Calculated properties

DD-PBE0 on HSE06 geometries predicts that S on C's site next to a vacancy of Si in 4H-SiC (P63mc) (4H polytype, charge -1, spin 1/2, on the hexagonal site of C and the quasi-cubic site of Si, about C1 symmetry) has a total carbon spin population of 0.92 electrons, a total sulfur spin population of 0.02 electrons and a total silicon spin population of 0.06 electrons.
r2SCAN+rVV10 gives the band of the Ge-S stretch of SH bonded to Ge (one mode per cell) at the reacting site after the step S-H* + MoO2Cl2 → S-MoO2Cl* + HCl on SH/H-terminated Ge(100)-(2×1) (one of each per dimer, all SH on the same side of the dimer row) (1.3 nm² cell) (remark: not checked against measurements; the product may have lower forms) a per-cell infrared absorption intensity for light polarized normal to the surface of 4.3 km/mol.
RPBE//r2SCAN+rVV10 gives the ligand transfer F* + B(CH3)3 → CH3* + BF(CH3)2, which hands CH3 to a top Al atom (originally bonded to 2 O and 2 F) on non-crystalline Al2O3 with 7.2 F atoms per square nanometre (1.11 nm² cell) (remark: not checked against measurements; one patch of a glass that a learned potential made; the surface is metastable, as it has a lower form) an E(most strongly bound state found) − E(separated reactants) of 0.28 eV and an energy change from the most tightly bound state found to the separated products of -0.01 eV.
HISS + transition-state theory with r2SCAN prefactors gives interstitial H in non-crystalline In-Ga oxide of metal ratio In:Ga = 1:2 (180-atom sample no. 6) (remark: a learned potential made the glass; the activation energy is too high, to judge by measurements) a log10 of the Arrhenius prefactor of the diffusivity in cm²/s for charge +1 between 100 and 400 °C of -2.0.
CCSD(T)//ωB97X-D3(BJ) predicts that the gas-phase dissociative ionization e⁻ + MoMeCl5 → MoCl5⁺ + CH3 + 2 e⁻ (remark: not checked against measurements; some of this molecule's thresholds have a large triples correction) has a thermodynamic threshold (T = 0 K) of 9.72 eV.
r2SCAN+rVV10//rev-vdW-DF2 gives the reaction Ir(hfac)(CO)2* → Ir(hfac)(CO)* + CO* on Ir(211) precovered with 5.5 CH3 per nm² (1.82 nm² cell, hfac: hexafluoroacetylacetonate) (remark: the same calculation in rev-vdW-DF2 missed its lab check on clean surfaces' barriers; the saddle has no imaginary mode on a rigid slab) an activation energy (E_a) relative to the adsorbed reactant state of 0.00 eV, a saddle-point energy with respect to the gaseous reactant of -3.39 eV and a transition-state destabilisation relative to the clean surface, both energies referenced to the gas (positive = less stable) of 1.60 eV.
r2SCAN ΔSCF predicts that a Ga atom (with a share of the trapped electrons; neighbours O at 1.90, 1.94 and 2.01 Å; H at 2.07 Å; nearest metal Ga at 2.49 Å; 1.44 Å from the defect) at an O vacancy holding one H (charge -1; as H on metal; the missing O was bonded to 3 Ga; nearest metals Ga at 1.4 Å, Ga at 1.7 Å, Ga at 2.1 Å, Ga at 3.1 Å and Ga at 3.5 Å) in am-Ga2O3 (remark: not checked against measurements; a learned potential made the glass; metals trap two of the electrons; without the cell's charged background, about 0.2 eV higher per unit of positive charge) has a Ga 2p core-level binding energy shift relative to the Ga average in the defect-free film of -0.82 eV.
DFT-r2SCAN predicts that an O atom (bonded to 1 In and 3 Zn; 3.94 Å from the defect) at interstitial H (charge -1; as H on metal; nearest metals Ga at 1.8 Å, In at 1.9 Å, Ga at 2.6 Å, In at 2.8 Å and Zn at 3.5 Å) in amorphous InGaZnO4 (cooled at 3 K/ps) (remark: such values missed their lab check; a learned potential made the glass; usually not the lowest form at this charge; includes a lasting rearrangement of the glass; the sign means little, as η is near 1) has an oxygen-17 quadrupolar coupling C_Q of -2.43 MHz and a quadrupole asymmetry parameter η of 0.98.
HSE06+rVV10 on r2SCAN+rVV10 geometries predicts that single Cs atom on free-standing ML 1T-TiS2 with a top-bottom S vacancy pair at the shortest possible separation (remark: the same calculation in r2SCAN+rVV10 missed its lab check; the empty opening is metastable) has an E_sheet + E_free atom − E_sheet+atom at the most stable site of 3.56 eV, a saddle-point energy for passing through, measured from the free-atom limit of -0.01 eV, a relative energy of the deepest site (zero: adatom on pristine sheet) of -0.16 eV and a transition-state energy of through-layer migration, adatom on the pristine layer as reference of 3.39 eV.
LDA on r2SCAN+rVV10 geometries gives a free-standing (11-20) film of 7 cation layers cut from hexagonal (P-3m1) La2O3 (indexed on a 3.9 × 3.9 × 6.1 Å cell, bare) (remark: not checked against measurements) a surface energy γ (mean of both faces) of 1.2 J m⁻², an excess energy over the bulk hexagonal (P-3m1) phase of 450.3 meV per cation and an absolute vacuum-level difference between the two surfaces of 0.01 eV.
LC-ωPBE-D3(BJ)/SMD//B3LYP-D4 gives the aqueous cleavage of the Si-O bond of SiH2(SiH3)-OH (a cluster model of silicon) by F⁻ (3 further explicit waters, etchant at 1 mol/L, associative path) (remark: this method missed its lab check; the change with temperature is unreliable; rough, as its top isn't a saddle) a base-10 logarithm of the per-bond Eyring rate in s⁻¹ at 80 °C and an etchant concentration of 1 mol L⁻¹ of -2.4.
DFT-r2SCAN predicts that an In atom (bonded to 5 O; 3.61 Å from the defect) at an O vacancy holding one H (charge -1; as H on metal; the missing O was bonded to 2 In and 1 Ga; nearest metals Ga at 1.9 Å, In at 2.2 Å, In at 2.3 Å, In at 3.0 Å and In at 3.6 Å) in amorphous In-Ga-O with In:Ga = 2:1 (remark: such values missed their lab check, which had only other elements; a learned potential made the glass; it may ionize in a larger cell; metals trap two of the electrons, and in HSE06 such forms are almost never as stable as charge +1; includes a lasting rearrangement of the glass) has a C_Q (e²qQ/h) of ¹¹⁵In of -158 MHz and a quadrupole asymmetry parameter η of 0.87.
DFT-r2SCAN gives a Zn atom (bonded to 4 O; 3.48 Å from the defect) at an O vacancy with one H 2.8 Å away (charge -1; as H on metal; the missing O was bonded to 2 Ga and 1 Zn; the metals nearest to the vacant site are Ga at 1.5 Å, Zn at 1.9 Å, Ga at 2.1 Å, Zn at 3.3 Å and Ga at 3.4 Å) in amorphous Ga-Zn-O with Ga:Zn = 1:1 (remark: not checked against measurements; a learned potential made the glass; metals trap two of the electrons; without the cell's charged background, about 0.2 eV higher per unit of positive charge; with the core hole its sign may differ) a Zn 1s binding energy shift in the initial-state approximation, relative to the Zn mean in the pristine film of -0.19 eV and a change in the atom's initial-state Zn 1s binding energy on introducing the defect of 0.15 eV.
rev-vdW-DF2 gives the band of the bend of NH bonded to two Si (mixed with the torsion of OH bonded to Si; the lower in wavenumber of 2 such; 2 modes per cell) at the reacting site before the step O-H* + HfCl4 → O-HfCl3* + HCl on β-Si3N4(0001) with 6.0 OH and 6.0 NH per nm² (1.5 nm² cell) (remark: such values missed their lab check in r2SCAN+rVV10) an intensity-weighted band center in the harmonic approximation of 819 cm^-1.
r2SCAN+rVV10 predicts that one triplet O2 molecule in CaMgSi2O6 in non-crystalline form (at one cell's bottleneck, in a ring of 1 Ca, 5 Si and 6 O atoms, centred 1.24 Å from the nearest atom of the undisturbed glass, closest contact O to Ca 2.34 Å) (remark: a learned potential made the glass; bonds of the glass change; the search can miss sites where the gas takes an electron or reacts; a lower path may be missing) has a distance covered in the barrier-crossing hop of 4.2 angstrom, a Δr_max of the glass atoms (initial to final state of the jump) of 1.1 angstrom, a single-hop migration barrier from the shallower site (coarser settings) of 0.12 eV and a saddle-point energy of that single hop relative to its lower-energy endpoint (lower-precision settings) of 1.49 eV.
HSE06 ΔSCF on r2SCAN+rVV10 geometries predicts that a surface Zr atom (bonded to 6 O, and to O of the adsorbate; 1.4 Å below the adsorbate-free surface's top heavy atom; one of 3 alike) beside intact adsorbed W(CO)6 on pristine (-111) facet of m-ZrO2 (coverage 0.75 per nm²) (remark: its lab check passed, but had no case like this; its calibration, in a metal, may not carry over; less sure, as electrons probably drifted into a level that the hole pulls down; less sure for a transition metal in a compound) has a binding energy E_b of the zirconium 3d5/2 level with respect to the vacuum level of the surface without adsorbates (calibrated to one measured line) of 186.80 eV.
DFT-PBEsol predicts that (Mg, Nb)-codoped t-ZrO2 (P42/nmc) with dopants on 6.25% and 12.5% of cation sites, respectively (stress-free, one quasi-random Zr26Nb4Mg2O64 cell) (remark: not checked against measurements) has a short lattice constant of the pseudocubic cell of 5.044 angstrom, an intermediate pseudocubic lattice constant of 5.056 angstrom and a longest pseudocubic lattice parameter of 5.187 angstrom.
PBEsol on r2SCAN geometries predicts that a substitutional lithium impurity at the titanium site in Ti2CN (I41/amd, tetragonal) (an ordered alloy) (remark: not checked against measurements) has a dissolution energy of Li with elemental bulk Li and Ti as reference states of 3.36 eV.
RPBE//rev-vdW-DF2 gives the reaction Hf(NH)F4* → Hf(HF)NF3* on Hf/N-terminated HfN(100) (remark: no saddle, and the path may rise further) an energy of the highest point on the proposed path relative to the adsorbed reactant of 3.33 eV.
r2SCAN on r2SCAN+rVV10 geometries gives an O atom (bonded to C and Hf; accepting an H bond from N; one of 4 alike) of intact adsorbed Hf(OMe)4 on (111) face of TiN with NH filling all positions of the missing next nitrogen layer (coverage 1.08 per nm²) (remark: an idealized termination) an atoms-in-molecules (AIM) charge on O in the ground state of -1.22 e and a CLS_max − CLS_min for O 1s over like atoms (initial state) of 0.07 eV.
ωB97M-V/SMD//B3LYP-D4 predicts that aqueous hydrolytic cleavage of the Si–Si bond of SiF3–SiF3 by water, a molecular cluster model of silicon (3 further explicit waters, in pure water, associative path) (remark: this method missed its lab check) has a free energy of the pre-reaction complex with respect to the isolated reactants at 25 °C of -12.5 kJ mol⁻¹, a Gibbs energy of the first transition state relative to the separated reactants (2 Si-O bonds form, 25 °C) of -8.4 kJ/mol, a ΔG(INT1, adduct) at 25 °C relative to separated reactants of -33.2 kJ mol⁻¹, a Gibbs energy of the Si–O cleavage/H-transfer transition state TS2 at 25 °C relative to the reactants at infinite separation of -13.6 kJ mol⁻¹, a Gibbs energy ΔG of the 2nd intermediate (addition complex) relative to the infinitely separated reactants at 25 °C of -27.7 kJ mol⁻¹ and a Gibbs energy of the third transition state relative to the separated reactants, Si-Si breaks, 25 °C of 16.5 kJ mol⁻¹.
DFT-PBEsol gives the band of the Si-O stretch of O bonded to Ru and Si (one mode per cell) at the reacting site before the step O-H* + O-Ru(C5H5)* → (O)2Ru* + CpH (earlier: RuCp2 binds at O-H and loses Cp as CpH) on amorphous SiO2 with 4.1 OH per nm² (1.5 nm² cell) (remark: not checked against measurements; one small patch, and a learned potential made the glass; rough, from few k-points) an in-plane IR intensity per cell (x + y) of 130 km/mol.
rev-vdW-DF2 gives adsorbed SiH2Cl2 on Si-terminated NiSi2(111) carrying 15.6 pre-adsorbed Ni per nm² (1.15 nm² cell) (remark: this method missed its lab check on clean surfaces; an adsorbed state may be short-lived; it may split as it lands; it binds differently on the clean surface) a weakening of adsorption relative to the clean surface (positive if weaker) of -1.48 eV.
DFT-HSE06 predicts that a substitutional lutetium impurity at the hafnium site in monoclinic HfO2 (charge +1, spin 1, about C1 symmetry, nucleus: O with 3 Hf at 2.04 to 2.17 Å, 2.72 Å from the atom with the most spin) (remark: a lower, rearranged state exists) has a ¹⁷O Fermi contact term of -6.10 MHz, a ¹⁷O anisotropic hfi parameter (A∥ − a)/2 of -6.13 MHz, a ¹⁷O NQCC of -1.38 MHz, a η of 0.56, a Voronoi atomic spin population ρ of 0.073 electrons and a spin-up minus spin-down s occupation in the atom's PAW sphere of 0.002 electrons.
r2SCAN+rVV10 gives SiMe3(NMe2) adsorbed on diamond(111), with one H on each top C atom (coverage 1.14 per nm², intact) a Bader charge on the adsorbate (net, positive for electron loss) of -0.02 e and a vacuum level shift ΔE_vac due to adsorption of -0.17 eV.
DFT-r2SCAN gives a substitutional palladium impurity at the aluminum site in GaAl3P4 (P-43m, cubic) (an ordered alloy) a Bader charge on Pd for defect charge state q = +2 of 0.03 e and a Bader charge on Pd for defect charge state q = -2 of -0.12 e.
rev-vdW-DF2//r2SCAN+rVV10 predicts that the reaction SbH* → Sb* + H* (decomposition of an adsorbed fragment; the group's H moves to a surface Ge atom that is bonded to its site) bridging neighbouring atoms of two dimers in one row (Si and Si) on otherwise clean 2×1 surface of fully strained Si0.5Ge0.5(001) on Si, in-plane strain −2.0% (2.36 nm² cell) (remark: r2SCAN+rVV10 missed its lab check on barriers; one random arrangement of the alloy; the reference surface relaxed to a lower form) has an activation energy barrier (E_a) of 0.58 eV and a reverse activation barrier E_a(rev) of 0.54 eV.
HSE06 on r2SCAN geometries gives crystalline InGaZnO4 (R3m) at a substitutional V doping level of 1.4×10²¹/cm³ (In-site fraction 11.1%) (crystal with Ga and Zn in separate layers, periodic array of neutral dopants, at the undoped r2SCAN lattice, site symmetry m, no spin-orbit coupling) (remark: not checked against measurements; another form is close in energy, and other methods may prefer it; the relaxation didn't fully converge) a mean energy of the 2nd-lowest spin-majority V d-like level in the CB above the VB edge of 6.40 eV, a lower edge of the second-lowest majority-spin V d resonance in the conduction band relative to the valence band maximum of 6.03 eV, an upper edge of the second-lowest majority-spin vanadium d level in the conduction band above the valence-band maximum of 7.04 eV, an occupation of the second-lowest resonant V d level in the conduction band, spin-majority channel of 0.0 % and an on-site V contribution to the second-lowest majority-channel V d state in the conduction band of 57 %.
PBEsol ΔSCF on r2SCAN geometries predicts that a Hf atom (bonded to 6 O at 2.02 to 2.34 Å and 1 C at 2.23 Å; bonded to the added C; 3.1 Å into the monoclinic HfO2(010) from the electrode's outer plane) at C on O's site (1.5 Å outside the electrode's outer plane) in a stack of monoclinic HfO2(010) between W(110) electrodes with 5.6 more O per nm² (remark: atoms' shifts narrowly missed their lab check; one small model of the interface; without the defect, a final state screened by an electron from the metal, up to 1 eV under the poorly screened one; a final state screened by an electron from the metal, up to 1 eV under the poorly screened one; the frozen core made Hf's shifts 21% too large in test molecules) has a Hf 4f BE shift vs. the same atom without the defect of -0.50 eV, a Hf 4f core-level shift in the initial-state approximation, with respect to the same atom in the absence of the defect of -0.29 eV and a contribution of final-state screening to the hafnium 4f XPS shift compared with the same atom without the defect of -0.21 eV.
DFT-r2SCAN predicts that an O atom (bonded to 3 Zn; 3.86 Å from the defect) at interstitial H (charge +1; as a hydroxyl; nearest metals Zn at 2.5 Å, Zn at 2.5 Å, Zn at 2.6 Å, Ga at 3.1 Å and In at 3.6 Å) in In-Ga-Zn oxide (amorphous, 1:3:6 metal atomic ratio) (remark: such values missed their lab check; a learned potential made the glass; includes a lasting rearrangement of the glass) has an oxygen-17 quadrupolar coupling C_Q of 4.07 MHz and a quadrupole asymmetry parameter η of 0.18.
DFT-r2SCAN predicts that a Si dangling bond (backed by three Si) near the interface of SiO2 on Si(001) (model 3) (0.8 Å into the Si from interface 2, total charge 0, reaction: Si• + HF → Si-F + H) (remark: one path at one site in one model; not checked against measurements) has a reaction energy at infinite separation of reactants and products of 0.35 eV.
r2SCAN with a full core hole gives an O atom (of a hydroxyl; neighbours Zn at 1.97 Å (which has 4 O), Zn at 2.04 Å (4 O), Zn at 2.12 Å (5 O); H at 0.987 Å; 0.99 Å from the defect) at interstitial H (charge +1; as a hydroxyl; nearest metals Zn at 2.4 Å, Zn at 2.4 Å, Zn at 2.5 Å, Zn at 2.5 Å and Zn at 2.7 Å) in amorphous Ga-Zn-O with Ga:Zn = 1:5 (remark: such values missed their lab check; a learned potential made the glass) an O K-edge XAS onset shift vs. the same atom in the defect-free structure of 1.73 eV and an O K-edge XAS spectral centroid relative to that of the same atom in the absence of the defect of 0.62 eV.